Calculated properties

At the r²SCAN level, single-layer SnS-type PbGeTe₂ with upper Ge/Te and lower Pb/Te atoms (structural relaxation initialized in a polar state) (remark: not checked against measurements) shows a lattice parameter in the armchair direction of 4.750 Å, a lattice parameter (zigzag) of 4.386 Å, a separation of the two outermost atomic planes of 2.98 Å, a metal off-centring along the armchair axis of 0.370 Å, an in-plane polarization P_2D of 295 pC/m and a vacuum-to-vacuum electrostatic potential step (top minus bottom) of -0.725 V.